Computed values

Q: What does r2SCAN meta-GGA give for Li₆O₂ClI in P4/mmm, no. 123 (remark: doubtful: it includes the strain energy of another functional's geometry)?
A: The formation enthalpy is -1.9 eV per atom.

Q: What does MACE-MPA-0 (machine-learned potential) give for In₂GeSiO₇ in Cm, no. 8 ([001]–[010] shear strain: +6.75%)?
A: The E_strained − E_unstrained is 12.74 meV/atom and the shear stress σs is 4.662 GPa.

Q: What does SevenNet-0 (machine-learned potential) give for delafossite copper scandium oxide in R3̄m, no. 166?
A: The formation enthalpy is -2.4 eV per atom.

Q: What does SCAN give for InBN₂ in P3m1, no. 156 (at the lattice parameters of GaBN₂)?
A: The effective mass of electrons is 0.31 m0.

Q: What does GGA-PBEsol give for nickel oxide in R3̄m, no. 166 (uniaxial strain ∥ [112̄0]: +1.5%)?
A: The c is 7.044 Å, the mass per unit volume is 7.068 g/cm^3, the mean nearest-neighbour distance is 2.056 Å, the min. Ni–1NN distance is 2.056 Å, the maximum first-shell bond length around nickel is 2.067 Å and the avg. transverse strain εT is -0.562 %.
Experimentally, unstrained NiO (low-temperature rhombohedral, R-3m) has a = 2.954, c = 7.236 Å. Experimentally, unstrained NiO (trigonal, R-3m) has a density of 6.853 g/cm³ (300 K, X-ray density).

Task: estimate the HSE06 hybrid DFT result for TlAlSe2 in I4/mcm (on the lattice of TlGaSe2).
Answer: calculated Eg^dir 0.815 eV

Task: estimate the PET-OMat-S+D3(BJ) (machine-learned potential) result for ZrHf₃S₅Se₃ in Cm, no. 8.
Answer: formation enthalpy -1.6 eV per atom

Q: What does RPBE give for CdSiCS in P3m1, no. 156?
A: The formation enthalpy is 0.1 eV per atom.